Calculated properties

Within DD-PBE0 on HSE06 geometries, a lattice vacancy adjacent to a substitutional bismuth impurity (VGe–BiGe) in Ge (at the measured lattice, charge -2, spin 1/2, about Cs symmetry, nucleus: Ge with 4 Ge at 2.45 to 2.46 Å, 4.26 Å from the atom with the most spin, mean of 2 alike) (remark: probably depends on the cell's size; sensitive to the k-mesh; the isotropic part lacks core polarization) is found to have an isotropic ⁷³Ge hyperfine coupling a of -3.57 MHz and an axial ⁷³Ge hyperfine coupling b (A∥ = a + 2b) of -1.04 MHz.

Within RPBE on r2SCAN geometries, Be on Si's site in MoSi2 in I4/mmm (remark: not checked against measurements; may not be converged with the cell's size) is found to have a solution energy (against bulk Be and bulk Si) of 0.41 eV.

the bond-breaking step CH3OH* → CH2OH* + H* on oxygen-precovered molybdenum (110), 8.0 O nm⁻² (1.12 nm² cell) was studied in harmonic transition-state theory on r2SCAN+rVV10//rev-vdW-DF2 (remark: the same calculation in rev-vdW-DF2 missed its lab check on clean surfaces' barriers; any barrier to entering the layer is left out), where its log10 of the reaction probability per collision from the gas (300 °C, if the layer doesn't block it) equals -4.3.

V_O near the SiO2/Si0.75Ge0.25(001) interface, Si0.75Ge0.25 strained to Si (5.7 Å into the amorphous SiO2 from interface 1, total charge 0, reaction: Si-Si + a free H atom → Si• + H-Si, or a bridge of H) was studied in r2SCAN + transition-state theory with a kT/h prefactor (remark: one path at one site in one model; not checked against measurements), where its log10 of the zero-point-corrected reverse rate per second (at 125 °C) equals -6.2 and its log10 of the zero-point-corrected reverse rate per second (at 400 °C) equals 1.8.

Within DD-PBE0 on HSE06 geometries, a tellurium-on-arsenic substitution adjacent to gallium on the arsenic site (TeAs–GaAs) in GaAs (charge 0, spin 1/2, about Cs symmetry, nucleus: Ga with 4 Ga at 2.38 to 2.56 Å, part of the defect and with the most spin) is found to have a net spin on the atom (in its Voronoi cell) of 0.220 electrons.

Within HSE06 ΔSCF on r2SCAN geometries, an O atom (neighbours Zn at 2.01 Å (which has 4 O), In at 2.09 Å (4 O), In at 2.24 Å (5 O), In at 2.28 Å (6 O); 2.61 Å from the defect) at an O vacancy (charge 0; the missing O was bonded to 3 In and 1 Zn; nearest metals Zn at 1.6 Å, In at 2.1 Å, In at 2.3 Å, In at 2.8 Å and In at 2.9 Å) in non-crystalline In–Ga–Zn oxide with [In]:[Ga]:[Zn] = 5:1:6 (remark: not checked against measurements; a learned potential made the glass) is found to have a core-level O 1s binding-energy shift (relative to its element's mean in the defect-free film) of 0.46 eV.

Within r2SCAN on r2SCAN+rVV10 geometries, Ti on the Hf sublattice at the 180° domain boundary on (010) in polar orthorhombic Hf0.5Zr0.5O2 (Pca2_1, No. 29) (with the tetragonal pattern kept and the polar layers in register, cations ordered in planes that alternate along c, charge 0, defect at (0, 0, 0) of the non-polar parent's cell, one defect per 53 Å² of wall) (remark: not checked against measurements) is found to have a binding energy to the wall (positive if they attract) of 0.246 eV and a size of its energy difference between the two domains of 0.001 eV.

the homogeneous gas reaction in which Co(CH2CHCH2)(CO)3 and SiH2I2 swap ligands to yield CoI(CO)3 and SiH2ICH2CHCH2 was studied in ωB97M-V//ωB97X-D3(BJ) (remark: not checked against measurements), where its activation enthalpy at 298 K (from separated reactants, triplet path) equals 102.5 kJ/mol.

Within r2SCAN, an O atom (bonded to 1 In and 2 Ga; 3.23 Å from the defect) at interstitial H (charge -1; as a hydroxyl; nearest metals Ga at 2.6 Å, Ga at 2.6 Å, Ga at 2.8 Å, Ga at 2.8 Å and In at 3.0 Å) in amorphous In-Ga oxide (In:Ga = 1:5) (remark: such values missed their lab check; a learned potential made the glass; the structure isn't a minimum in HSE06; metals trap two of the electrons, and in HSE06 such forms are almost never as stable as charge +1; includes a lasting rearrangement of the glass) is found to have a quadrupole coupling C_Q of ¹⁷O of 2.04 MHz and a field-gradient asymmetry η of 0.05.

B on Si's site next to C on Si's site in 3C-SiC in F-43m (3C polytype, charge 0, spin 1/2, about Cs symmetry, nucleus: Si with 4 C at 1.87 to 1.91 Å, 1.91 Å from the atom with the most spin, mean of 2 alike) was studied in HSE06 (remark: the isotropic part lacks core polarization), where its isotropic ²⁹Si hyperfine coupling a equals 30.5 MHz and its axial ²⁹Si hyperfine coupling b (A∥ = a + 2b) equals 0.87 MHz.

Within RPBE, Sn_6 on clean ZrN(100) (lowest form found, unreacted with the surface) (remark: the same calculation in r2SCAN+rVV10 missed its lab check; the flat form isn't level) is found to have a binding energy per atom against isolated adatoms (positive if bound) of -0.11 eV, a binding energy per atom against free atoms (positive if bound) of 2.74 eV, an energy to split into adsorbed clusters of 4 and 2 atoms of -0.14 eV and an energy to split into adsorbed clusters of 3 and 3 atoms of -0.20 eV.

Within r2SCAN on HSE06 geometries, an iron-on-gallium substitution adjacent to an aluminum-on-gallium substitution (FeGa–AlGa) in monoclinic Ga2O3 (charge +1, spin 2, on the Ga site with 6 O at a mean 2.00 Å and the Ga site with 6 O at a mean 2.00 Å, about C1 symmetry, nucleus: O with 1 Fe at 1.86 Å and 2 Ga at 1.88 to 1.89 Å, 1.86 Å from the atom with the most spin) (remark: the ground state is unsure; in a test radical the isotropic part was over 25% off the all-electron value) is found to have an isotropic ¹⁷O hyperfine coupling a of -7.67 MHz and an axial ¹⁷O hyperfine coupling b (A∥ = a + 2b) of -3.31 MHz.